First-principles data

crystal, case, method, remark, result
non-crystalline In-Ga oxide of metal composition In:Ga = 1:5, "O atom (bonded to 3 Ga; 3.50 Å from the defect) at interstitial H (charge -1; as a hydroxyl; nearest metals In at 2.5 Å, Ga at 2.6 Å, Ga at 2.6 Å, In at 3.0 Å and Ga at 3.2 Å)", r2SCAN meta-GGA, "such values missed their lab check; a learned potential made the glass; metals trap two of the electrons, and in HSE06 such forms are almost never as stable as charge +1", electric quadrupole coupling constant C_Q of the O-17 nucleus 4.92 MHz; EFG tensor asymmetry 0.73
non-crystalline In-Zn oxide of metal composition In:Zn = 1:3, "O atom (bonded to 2 In and 1 Zn; 3.26 Å from the defect) at an O vacancy holding one H (charge -1; as H on metal; the missing O was bonded to 3 In and 1 Zn; nearest metals Zn at 1.8 Å, In at 1.9 Å, Zn at 2.0 Å, In at 2.8 Å and In at 3.7 Å)", r2SCAN meta-GGA, "such values missed their lab check; a learned potential made the glass; it may ionize in a larger cell; metals trap two of the electrons, and in HSE06 such forms are almost never as stable as charge +1; includes a lasting rearrangement of the glass; the sign means little, as η is near 1", electric quadrupole coupling constant C_Q of the O-17 nucleus 2.54 MHz; EFG tensor asymmetry 0.97
non-crystalline Ga-Zn oxide of metal composition Ga:Zn = 1:5, "O atom (bonded to 3 Zn at 1.91 to 1.96 Å), defect-free, quenched sample 4", LAK on r²SCAN geometries, such values missed their lab check; a learned potential made the glass, electric quadrupole coupling constant C_Q of the O-17 nucleus 3.63 MHz
non-crystalline In-Ga oxide of metal composition In:Ga = 2:1, "O atom (bonded to 1 In and 2 Ga; 3.90 Å from the defect) at an O vacancy (charge +2; the missing O was bonded to 3 In and 1 Ga; nearest metals In at 2.3 Å, Ga at 2.4 Å, In at 2.5 Å, In at 3.2 Å and Ga at 3.5 Å)", HSE06 on r²SCAN geometries, such values missed their lab check; a learned potential made the glass, electric quadrupole coupling constant C_Q of the O-17 nucleus 6.35 MHz
non-crystalline Ga-Zn oxide of metal composition Ga:Zn = 1:2, "O atom (bonded to 2 Ga and 1 Zn; 2.68 Å from the defect) at an O vacancy holding one H (charge -1; as H on metal; the missing O was bonded to 1 Ga and 3 Zn; nearest metals Ga at 1.7 Å, Zn at 1.9 Å, Zn at 2.1 Å, Zn at 2.3 Å and Ga at 3.5 Å)", LAK on r²SCAN geometries, "such values missed their lab check; a learned potential made the glass; metals trap two of the electrons, and in HSE06 such forms are almost never as stable as charge +1", electric quadrupole coupling constant C_Q of the O-17 nucleus 5.05 MHz
non-crystalline In-Ga oxide of metal composition In:Ga = 3:1, "O atom (bonded to 3 In; 3.18 Å from the defect) at an O vacancy holding one H (charge +1; as H on metal; the missing O was bonded to 3 In and 1 Ga; nearest metals In at 2.0 Å, In at 2.1 Å, Ga at 2.1 Å, In at 2.7 Å and Ga at 3.7 Å)", HSE06 on r²SCAN geometries, such values missed their lab check; a learned potential made the glass, electric quadrupole coupling constant C_Q of the O-17 nucleus 3.33 MHz
amorphous Ga2O3, "O atom (bonded to 3 Ga at 1.84 to 1.91 Å), defect-free, quenched sample 7", LAK on r²SCAN geometries, such values missed their lab check; a learned potential made the glass, electric quadrupole coupling constant C_Q of the O-17 nucleus 4.94 MHz
amorphous Ga-Zn oxide (Ga:Zn = 2:1), "O atom (bonded to 1 Ga and 2 Zn at 1.84 to 1.95 Å), defect-free, quenched sample 4", r²SCAN with semicore states, such values missed their lab check; a learned potential made the glass, electric quadrupole coupling constant C_Q of the O-17 nucleus 5.31 MHz
amorphous In-Ga-Zn oxide (In:Ga:Zn = 3:1:1), "O atom (bonded to 2 In and 1 Ga; 3.05 Å from the defect) at an O vacancy holding one H (charge +1; as H on metal; the missing O was bonded to 4 In; nearest metals In at 2.1 Å, In at 2.2 Å, In at 2.6 Å, In at 2.6 Å and In at 3.7 Å)", LAK on r²SCAN geometries, such values missed their lab check; a learned potential made the glass, electric quadrupole coupling constant C_Q of the O-17 nucleus 4.35 MHz
amorphous In-Zn oxide (In:Zn = 2:1), "O atom (bonded to 2 In and 2 Zn at 1.96 to 2.23 Å), defect-free, quenched sample 4", r²SCAN with semicore states, such values missed their lab check; a learned potential made the glass, electric quadrupole coupling constant C_Q of the O-17 nucleus 1.91 MHz
non-crystalline In-Ga oxide of metal composition In:Ga = 1:2, "O atom (bonded to 1 In and 2 Ga; 3.40 Å from the defect) at an O vacancy holding one H (charge -1; as H on metal; the missing O was bonded to 1 In and 2 Ga; nearest metals Ga at 1.6 Å, In at 1.7 Å, Ga at 2.1 Å, Ga at 3.2 Å and Ga at 3.8 Å)", LAK on r²SCAN geometries, "such values missed their lab check; a learned potential made the glass; metals trap two of the electrons, and in HSE06 such forms are almost never as stable as charge +1", electric quadrupole coupling constant C_Q of the O-17 nucleus 4.35 MHz
"amorphous multicomponent oxide with In, Ga and Zn cations in a mole ratio of 1:4:1", "O atom (bonded to 1 In and 2 Ga; 3.28 Å from the defect) at an O vacancy (charge +2; the missing O was bonded to 1 Ga and 2 Zn; nearest metals Ga at 2.2 Å, Zn at 2.4 Å, Zn at 2.6 Å, Ga at 3.2 Å and Ga at 3.5 Å)", LAK on r²SCAN geometries, such values missed their lab check; a learned potential made the glass; includes a lasting rearrangement of the glass, electric quadrupole coupling constant C_Q of the O-17 nucleus 5.51 MHz
non-crystalline In-Zn oxide of metal composition In:Zn = 1:1, "O atom (bonded to 1 In and 3 Zn; 3.57 Å from the defect) at interstitial H (charge -1; as a hydroxyl; nearest metals Zn at 2.5 Å, In at 2.6 Å, In at 2.8 Å, Zn at 2.8 Å and In at 3.5 Å)", HSE06 on r²SCAN geometries, "such values missed their lab check; a learned potential made the glass; it may ionize in a larger cell; metals trap two of the electrons, and in HSE06 such forms are almost never as stable as charge +1; includes a lasting rearrangement of the glass", electric quadrupole coupling constant C_Q of the O-17 nucleus -3.06 MHz
amorphous In-Ga-Zn oxide (In:Ga:Zn = 2:1:2), "O atom (bonded to 1 In, 1 Ga and 1 Zn; 3.58 Å from the defect) at interstitial H (charge -1; as a hydroxyl; nearest metals In at 2.6 Å, In at 2.7 Å, Ga at 2.7 Å, In at 2.8 Å and In at 3.0 Å)", LAK on r²SCAN geometries, "such values missed their lab check; a learned potential made the glass; it may ionize in a larger cell; metals trap two of the electrons, and in HSE06 such forms are almost never as stable as charge +1; includes a lasting rearrangement of the glass", electric quadrupole coupling constant C_Q of the O-17 nucleus 5.56 MHz
"amorphous multicomponent oxide with In, Ga and Zn cations in a mole ratio of 2:1:3", "O atom (bonded to 1 In, 1 Ga and 2 Zn at 1.85 to 2.32 Å), defect-free, quenched sample 6", r²SCAN with semicore states, such values missed their lab check; a learned potential made the glass, electric quadrupole coupling constant C_Q of the O-17 nucleus 2.72 MHz
amorphous Ga-Zn oxide (Ga:Zn = 5:1), "O atom (bonded to 3 Ga; 4.00 Å from the defect) at an O vacancy with one H 3.9 Å away (charge +1; as H on metal; the missing O was bonded to 3 Ga; the metals nearest to the vacant site are Ga at 1.8 Å, Ga at 2.1 Å, Ga at 2.4 Å, Ga at 2.9 Å and Ga at 3.2 Å)", r2SCAN meta-GGA, such values missed their lab check; a learned potential made the glass, electric quadrupole coupling constant C_Q of the O-17 nucleus -4.72 MHz; EFG tensor asymmetry 0.57
"amorphous multicomponent oxide with In, Ga and Zn cations in a mole ratio of 3:2:1", "O atom (bonded to 1 In, 1 Ga and 2 Zn; to 1 Ga and 2 Zn without the defect; 2.80 Å from the defect) at an O vacancy with two H 2.1 and 4.1 Å away (charge +2; as one H on metal and a hydroxyl; the missing O was bonded to 1 In and 2 Ga; the metals nearest to the vacant site are Ga at 2.4 Å, In at 2.5 Å, Ga at 2.6 Å, In at 3.2 Å and In at 3.3 Å)", HSE06 on r²SCAN geometries, such values missed their lab check; a learned potential made the glass, electric quadrupole coupling constant C_Q of the O-17 nucleus -1.48 MHz
a-InGaZnO4 model prepared by cooling at 3 K/ps, "O atom (bonded to 1 In, 1 Ga and 1 Zn; 2.50 Å from the defect) at an O vacancy (charge +2; the missing O was bonded to 1 In, 1 Ga and 1 Zn; nearest metals In at 2.1 Å, Ga at 2.4 Å, Zn at 2.7 Å, Ga at 3.6 Å and Ga at 3.7 Å)", LAK on r²SCAN geometries, such values missed their lab check; a learned potential made the glass; includes a lasting rearrangement of the glass, electric quadrupole coupling constant C_Q of the O-17 nucleus 4.67 MHz
non-crystalline In-Zn oxide of metal composition In:Zn = 1:5, "O atom (bonded to 4 Zn; 3.19 Å from the defect) at an O vacancy (charge +2; the missing O was bonded to 4 Zn; nearest metals Zn at 2.2 Å, Zn at 2.2 Å, Zn at 2.3 Å, Zn at 2.6 Å and In at 2.9 Å)", r2SCAN meta-GGA, such values missed their lab check; a learned potential made the glass, electric quadrupole coupling constant C_Q of the O-17 nucleus 4.64 MHz; EFG tensor asymmetry 0.32
amorphous In2O3, "O atom (bonded to 4 In; 3.52 Å from the defect) at two interstitial H from a split H2 (charge 0; as one H on metal and a hydroxyl; the metals nearest to either H are In at 1.9 Å, In at 2.1 Å, In at 2.6 Å, In at 2.6 Å and In at 3.1 Å)", LAK on r²SCAN geometries, such values missed their lab check; a learned potential made the glass; includes a lasting rearrangement of the glass, electric quadrupole coupling constant C_Q of the O-17 nucleus -2.98 MHz
"amorphous multicomponent oxide with In, Ga and Zn cations in a mole ratio of 2:3:1", "O atom (bonded to 2 Ga and 1 Zn; 3.32 Å from the defect) at an O vacancy holding one H (charge +1; as H on metal; the missing O was bonded to 1 In, 2 Ga and 1 Zn; nearest metals Ga at 1.8 Å, Zn at 2.2 Å, In at 2.4 Å, Ga at 3.1 Å and Zn at 3.5 Å)", r2SCAN meta-GGA, such values missed their lab check; a learned potential made the glass; includes a lasting rearrangement of the glass, electric quadrupole coupling constant C_Q of the O-17 nucleus 6.12 MHz; EFG tensor asymmetry 0.55
"amorphous multicomponent oxide with In, Ga and Zn cations in a mole ratio of 4:2:3", "O atom (neighbours In at 2.11 Å (which has 5 O), In at 2.11 Å (5 O), In at 2.12 Å (5 O); 2.59 Å from the defect) at an O vacancy (charge +2; the missing O was bonded to 4 In; nearest metals In at 2.3 Å, In at 2.5 Å, In at 2.6 Å, Zn at 3.2 Å and In at 3.4 Å)", HSE06 on r²SCAN geometries, such values missed their lab check; a learned potential made the glass, electric quadrupole coupling constant C_Q of the O-17 nucleus 5.82 MHz; EFG tensor asymmetry 0.37
amorphous In-Ga-Zn oxide (In:Ga:Zn = 10:1:1), "O atom (bonded to 4 In; 3.59 Å from the defect) at an O vacancy (charge +2; the missing O was bonded to 2 In and 1 Ga; nearest metals Ga at 1.3 Å, In at 2.4 Å, In at 2.5 Å, Zn at 2.9 Å and In at 3.3 Å)", LAK on r²SCAN geometries, "such values missed their lab check; a learned potential made the glass; includes a lasting rearrangement of the glass; the sign means little, as η is near 1", electric quadrupole coupling constant C_Q of the O-17 nucleus -0.97 MHz
non-crystalline In-Ga oxide of metal composition In:Ga = 1:1, "O atom (bonded to 1 In and 2 Ga; 3.11 Å from the defect) at an O vacancy holding two H (charge 0; as two H on metals; the missing O was bonded to 3 Ga; nearest metals Ga at 1.6 Å, Ga at 2.1 Å, Ga at 2.4 Å, In at 3.3 Å and Ga at 3.4 Å)", r2SCAN meta-GGA, such values missed their lab check; a learned potential made the glass; includes a lasting rearrangement of the glass, electric quadrupole coupling constant C_Q of the O-17 nucleus 5.71 MHz; EFG tensor asymmetry 0.55
non-crystalline Ga-Zn oxide of metal composition Ga:Zn = 1:1, "O atom (bonded to 2 Ga and 1 Zn; 4.00 Å from the defect) at an O vacancy holding two H (charge +2; as one H on metal and a hydroxyl; the missing O was bonded to 2 Ga and 1 Zn; nearest metals Ga at 1.8 Å, Zn at 2.2 Å, Ga at 2.9 Å, Zn at 3.1 Å and Ga at 3.2 Å)", HSE06 on r²SCAN geometries, such values missed their lab check; a learned potential made the glass, electric quadrupole coupling constant C_Q of the O-17 nucleus 4.79 MHz
non-crystalline In-Zn oxide of metal composition In:Zn = 1:2, "O atom (bonded to 1 In and 3 Zn at 1.95 to 2.14 Å), defect-free, quenched sample 7", r²SCAN with semicore states, such values missed their lab check; a learned potential made the glass, electric quadrupole coupling constant C_Q of the O-17 nucleus 2.39 MHz
amorphous In-Ga-Zn oxide (In:Ga:Zn = 1:3:2), "O atom (bonded to 2 Ga and 1 Zn; 3.43 Å from the defect) at an O vacancy (charge +2; the missing O was bonded to 1 In, 1 Ga and 2 Zn; nearest metals Ga at 1.9 Å, Zn at 2.3 Å, Zn at 2.3 Å, In at 2.8 Å and Zn at 3.4 Å)", r2SCAN meta-GGA, such values missed their lab check; a learned potential made the glass, electric quadrupole coupling constant C_Q of the O-17 nucleus 4.08 MHz; EFG tensor asymmetry 0.49
"amorphous multicomponent oxide with In, Ga and Zn cations in a mole ratio of 1:1:2", "O atom (bonded to 1 In, 1 Ga and 2 Zn; 2.65 Å from the defect) at interstitial H (charge -1; as a hydroxyl; nearest metals Ga at 2.3 Å, Ga at 2.4 Å, In at 2.8 Å, In at 2.8 Å and Zn at 2.9 Å)", HSE06 on r²SCAN geometries, "such values missed their lab check; a learned potential made the glass; it may ionize in a larger cell; metals trap two of the electrons, and in HSE06 such forms are almost never as stable as charge +1; includes a lasting rearrangement of the glass", electric quadrupole coupling constant C_Q of the O-17 nucleus -2.40 MHz
amorphous In-Ga-Zn oxide (In:Ga:Zn = 2:1:1), "O atom (bonded to 4 In; 3.23 Å from the defect) at an O vacancy holding one H (charge +1; as H on metal; the missing O was bonded to 1 In, 2 Ga and 1 Zn; nearest metals Ga at 1.8 Å, Zn at 1.8 Å, In at 2.2 Å, Ga at 2.9 Å and In at 3.7 Å)", HSE06 on r²SCAN geometries, such values missed their lab check; a learned potential made the glass, electric quadrupole coupling constant C_Q of the O-17 nucleus 2.23 MHz